DFT-HSE06 gives ZnGa2O4 [R-3] a theoretical bandgap energy of 4.1 eV.
DFT-HSE06 predicts that HgAg3PO4 [C2] (carriers: holes) has a hole mass m_h along the lowest-mass direction with the HSE06 hybrid functional of 0.08 m₀, a largest principal hole effective mass (HSE06) of 1.84 m₀, an assured DOS mass m_d* for holes from HSE06 of 0.50 m₀, a p-type Fermi surface complexity factor calculated with the HSE06 hybrid functional of 3.3, an assured hole Fermi surface complexity factor (HSE06) of 3.3 and a smallest HSE06 direct gap between the top two valence bands near the band edge of 1.61 eV.
phonons alone in PBEsol, at 300 K predicts that Al4RuMo2B2 [Pmmn] has a 300 K mean free path of conduction electrons of 11.1 nm.
anisotropic Eliashberg theory in r2SCAN predicts that NbTi4O5 [C2/m] (spin-orbit: if heavy) has an anisotropic Eliashberg T_c (r2SCAN, with any spin-orbit correction) of 12.5 K.
HSE06+D3 gives In4CaSrSb2As2 [P-3m1] a theoretical bandgap energy of 0.2 eV.
DFT-r2SCAN predicts that the (001) surface of Ra2AuO4 [I4/mmm] has an electron work function of 2.9 eV.
r2SCAN+D4 gives mitrofanovite Pt3Te4 a ΔH_f of -0.4 eV atom⁻¹.
r2SCAN+rVV10 gives AuCu2AgDy4Sr4Te6Se6 [Pm] a lattice thermal conductivity κ_a at room temperature from r2SCAN BTE calculations of 0.56 W/m·K, a b-axis κ_l at room temperature obtained by solving the BTE with the r²SCAN functional of 0.98 W/m·K, a phonon thermal conductivity along the c axis at room temperature from r2SCAN Boltzmann transport calculations of 0.39 W/m·K, a κ-weighted median phonon MFP (r2SCAN, BTE, 300 K) of 4.8 nm, a mean κ_lat at room temperature with no phonon–isotope scattering (r2SCAN phonon BTE) of 0.65 W/m·K and a 4-phonon to total scattering rate ratio for heat-carrying modes (phonon BTE, r2SCAN, 300 K) of 14.0 %.
DFT-HSE06 gives Cs2CdSe2O6 [R-3m] a ΔH_f of -1.3 eV atom⁻¹.
Boltzmann equation in PET-MAD, on a structure that the potential relaxed and DFT didn't gives Cs4Si4Te3S7 [P2_13] (temperature: 300) an average phonon linewidth as a percentage of frequency at room temperature from a BTE calculation with a machine learning potential (MLP) of 8.74 %.
Boltzmann equation in r2SCAN gives K2CaSi4 [Pmmn] (temperature: 300) a r2SCAN Boltzmann-equation mean phonon linewidth relative to frequency at room temperature of 14.72 %.
DD-r2SCANH predicts that KB3S5 [P1] has a theoretical bandgap energy of 4.5 eV.